DFT results

Compound  Space group  Functional  Result
cubic CoFe2Pd  Fm-3m, No. 225  r²SCAN  volume 12.8 Å3/atom
trigonal Ca2F6Ti  P-3m1, No. 164  r2SCAN+U  calculated band gap 2.53 eV
monoclinic Fe2O13Ta4  C2/c, No. 15  r²SCAN  net spin moment 0.00 μB/atom
SrSiF6  R-3m  QSGW with the vertex  bandgap Eg (QSGW + vertex) 14.13 eV; smallest direct gap in vertex-corrected quasiparticle self-consistent GW 14.13 eV